* HBr adsorbed on bare Cu(110), coverage 0.93 per nm², reacted: split into Br (on Cu) and H (on Cu), 1 Br-H bond opened: rev-vdW-DF2 shortest bond from adsorbate Br to surface Cu 2.39 Å